Simulation summary

compound; space group; system; method; remark; magnetic moment [μB per atom]; lab value
BaMnAs2O8; C2/m; -; MGGAC; -; 0.2; -
triclinic MnPd4Cu; No. 2; -; HSE06; -; 0.0; -
B2 MnRh; -; -; r2SCAN; -; 2.1; -
Ni2GeO4; Fd-3m; +3% uniaxial strain along [110]; PBEsol; -; 0.6; -
tetragonal Mn3FeNi2; No. 123; -; LDA; -; 1.9; -
orthorhombic V2Pd2GeSi; No. 26; -; r2SCAN; -; 0.5; -
orthorhombic Mo3Pt3Co2; No. 25; shear strain of +1.5% between the [001] and [100] directions; rMS-RPBEl; -; 0.4; -
CoNi3Cu4; Cmm2; -; r²SCAN+rVV10; -; 0.4; -
BiCrF6; R-3; -; PBEsol+SOC; -; 0.4; -
tetragonal Rb3MnO4; No. 121; under an applied pressure of 1 GPa; HSE06; -; 0.2; -
Co2B; I4/mcm; -; r2SCAN; -; 0.9; saturation moment per atom = 0.507 μB (Al2Cu type, bulk magnetic measurements)
rhombohedral CuMn2IO6; No. 146; -; PBEsol; -; 0.8; -
monoclinic RuIrCo4; No. 12; -; PBEsol; -; 1.3; -
trigonal Fe3PtNi2; No. 156; in the unit cell of Ru3PtNi2; PBEsol; -; 1.6; -
monoclinic MgVSe2; No. 12; -; r2SCAN; -; 0.0; -
Heusler MnPd2Sn; -; -; v2-sregTM; -; 1.0; saturation moment per atom = 1.05 μB
cubic TiFeO3; No. 221; -; PBEsol+U; -; 0.8; -
tetragonal Fe2Ru9Cu; No. 123; -1.5% (001) biaxial strain; r2SCAN; doubtful; 0.0; -
Mn4As3; C2/m; -; HSE06; not the ground state; 2.0; -
Pt2Fe5Pd; Imm2; -; r2SCAN; -; 1.9; -
NiO; R-3m; -0.75% uniaxial strain along [1-100]; r2SCAN; -; 0.0; -
monoclinic C16H24I4CuN2; No. 5; -; N12; -; 0.0; -
orthorhombic Mn5Ir; No. 65; -; PBEsol+SOC; -; 0.0; -
orthorhombic Sr2CrO3H; No. 71; -; HSE06; not the ground state; 0.4; -
orthorhombic Mn2FeCo; No. 44; -; PBEsol; -; 1.6; -
Hf5MnCo4; P4/mmm; -; r2SCAN; -; 0.3; -
monoclinic Y2FeC2; No. 12; -1.5% (001) biaxial strain; PBEsol; -; 0.1; -
hexagonal CoPd5; No. 187; -0.8% (0001) biaxial strain; vdW-DF; -; 0.5; -
tetragonal Zr2FeIr2CoGa2; No. 115; -; r2SCAN; doubtful; 0.1; -
rhombohedral Ti2CrN; No. 160; -; optPBE-vdW; -; 0.5; -
V3HfSSe7; Cm; -; HISS; -; 0.3; -
monoclinic Li4CrFe3O8; No. 10; -2.4% (001) biaxial strain; LDA; doubtful; 0.6; -